Within DD-RSH-CAM, Hf on In's site in zinc-blende InAs (F-43m) is found to have a nearest-neighbor Hf-As distance (charge state +1) of 2.61 Å and a Hf off-site displacement, q = +1 of 0.09 Å.